Zr4CdAlC2 (space group P-6m2, No. 187), +1.5% biaxial strain parallel to (0001), zero out-of-plane strain | DFT (PBE) | computed band gap 0.0 eV
cubic zirconia (space group Fm-3m, No. 225) | PW91 | direction-averaged hole mass mh (harmonic mean) 0.713 m_e
otavite (cadmium carbonate) (space group R-3c, No. 167), biaxially strained by -2.4% in the (10-10) plane | DFT (PBE) | elastic strain energy 5.886 meV/atom | average in-plane normal stress (+ tensile, − compressive) -3.052 GPa
Na2FeO3 (space group Cmc21, No. 36) | PW91 | direction-averaged hole mass mh (harmonic mean) 1.886 m_e | maximum local spin moment 2.653 μ_B